crystal; space group; case; method; remark; result
Hf4C3N; #166; neutral C vacancy (V(C)) (site 1 of 2), 32-atom supercell, referenced to the pure elements; DFT-PBEsol; -; defect formation enthalpy ΔHf 2.0 eV
HgZnSSe(11-20); #160; 6.1 Å slab; HSE06@PBE; -; computed lowest direct band-gap energy E_dir 2.225 eV
layered LiMoO2; #166; -; revPBE; doubtful: it includes the strain energy of another functional's geometry; enthalpy of formation -1.7 eV/atom
CrNiTe2(11-20); #164; 8.0 Å slab; DFT-r2SCAN; doubtful; "density of states N(E) averaged over approximately EF ± 0.2 eV 0.433 states/eV per atom; degree of spin polarisation around EF -2.25 %; largest local magnetic moment (spin contribution) 3.461 Bohr magnetons"
Ge3C; P3m1; neutral Ge vacancy (site 6 of 6), 32-atom cell; PBE+D3(BJ); doubtful: a label or description may not fit the structure that was computed; density of states N(E) averaged over approximately EF ± 0.4 eV 0.176 states/eV per atom
BiAsF10; #83; -; SevenNet-0+D3(BJ) (machine-learned potential); -; mean atomic volume 16 A^3/atom
Pt2CuAl6; #139; -; DFT-r2SCAN; -; mean atomic volume 17 A^3/atom
Mo4GaSe8; #216; -; DFT-PBEsol; -; magnetic moment 0.1 Bohr magnetons per atom
YLuTa2O8; #5; -; RPBE; -; "computed widest band gap in the vicinity of the Fermi level 4.082 eV; computed energy gap between occupied and unoccupied states 4.082 eV"
Hf2TiN2; #10; -; DFT-PBEsol; -; "density ρ 11.22 g/cc; mean nearest-neighbour (NN) spacing 2.165 Å; lattice parameter along the a axis 5.413 Å; cell parameter along the b axis 3.140 Å; c lattice constant 7.719 Å; interaxial angle β in the conventional cell 102.4 degrees"
Zr4CN3; #10; -; DFT-PBEsol; -; mean atomic volume 12 A^3/atom
ordered ZnSe0.5Te0.5; #156; -; DFT-PBEsol; -; "c13 32.42 GPa; c33 110.4 GPa; c44 20.82 GPa"
Sr2HfTiO6; #87; Nb substituting for Hf (Nb(Hf)), 1 in every 4 substituted; DFT-PBEsol; -; "lattice parameter along the a axis 5.593 Å; c lattice constant 8.026 Å; average distance from the impurity site to the 6 nearest atoms 1.997 Å; volume change per atom -0.450 %"
Ga3PSb2(100); #44; 4.2 Å slab; DFT-PBEsol; -; surface energy 0.5 J/m2
trigonal Te; #152; substitutional As (As(Te)), 1 in every 27 substituted; PBE+D3(BJ); -; ΔE_sub 0.2 eV
InGaSSe; P3m1; As substituting for S (site 1 of 4), 25% As; DFT-PBE; -; computed energy gap between occupied and unoccupied states 0.000 eV